Calculated properties

Crystal & Space group & System & Method & Remark & Result \\
\hline
Ge2SiC & R-3m & - & r2SCAN+rVV10 & - & density of states within about 0.2 eV of the Fermi energy 0.188 states/eV per atom \\
Ag-Cu-Bi compound AgCu$_2$Bi$_4$ & R$\bar{3}$m & 6 GPa & PBEsol & - & density of states within about 0.2 eV of the Fermi energy 0.408 states/eV per atom \\
Hf-Rh-Pt-Al compound Hf$_3$Rh$_2$PtAl$_3$ & P$\bar{6}$2m & - & r2SCAN & - & density of states within about 0.2 eV of the Fermi energy 0.441 states/eV per atom \\
tungsten (W) & I4/mmm & - & PBEsol & - & density of states within about 0.2 eV of the Fermi energy 0.729 states/eV per atom; average Fermi velocity 6.961 10⁵ m/s \\
Cr-Ru-Al compound CrRu$_3$Al$_2$ & Cmmm & - & PBEsol & - & density of states within about 0.2 eV of the Fermi energy 0.750 states/eV per atom; spin polarization near the Fermi level 42.82 %; largest on-site spin moment 0.826 μB; MAE per atom (> 0 for easy axis) -0.013 meV atom⁻¹; magnetocrystalline anisotropy energy density (positive for an easy axis) -0.167 MJ/m³; orbital magnetic moment of the most magnetic element 0.006 μB \\
Ti-Ni-Cu-Al compound TiNiCu$_4$Al$_2$ & Pmmm & - & optB86b-vdW & - & density of states within about 0.2 eV of the Fermi energy 0.620 states/eV per atom \\
Pt$_5$CuP (platinum copper phosphide) & P4/mmm & at the lattice parameters of Pt$_5$AgP & MS1 & - & density of states within about 0.2 eV of the Fermi energy 0.795 states/eV per atom \\
Mn-Co-Pt compound Mn$_3$Co$_5$Pt$_2$ & P3m1 & - & PBEsol & doubtful: the run may have ended in a false, metastable or unconverged electronic or spin state & density of states within about 0.2 eV of the Fermi energy 1.476 states/eV per atom; spin polarization near the Fermi level -0.60 %; largest on-site spin moment 1.557 μB \\
PtCoGeSi & P4mm & - & LDA & - & density of states within about 0.2 eV of the Fermi energy 0.638 states/eV per atom; average Fermi velocity 3.010 10⁵ m/s \\
Nb-Al-Mo compound Nb$_3$Al$_2$Mo$_4$ & P$\bar{3}$m1 & - & TASK & - & density of states within about 0.2 eV of the Fermi energy 0.545 states/eV per atom \\
Zr-Ni-Ag compound Zr$_5$Ni$_2$Ag & P$\bar{4}$m2 & - & PBEsol & - & density of states within about 0.2 eV of the Fermi energy 0.888 states/eV per atom \\
Ta-Ru-Co-Ga compound TaRuCoGa & F$\bar{4}$3m & biaxial ε$_∥$ = +1%, (111) plane & r2SCAN & - & density of states within about 0.2 eV of the Fermi energy 0.332 states/eV per atom; average Fermi velocity 3.858 10⁵ m/s; spin polarization near the Fermi level 96.57 %; largest on-site spin moment 1.169 μB; orbital magnetic moment of the most magnetic element 0.047 μB; E$_{strain}$ 3.689 meV atom⁻¹ \\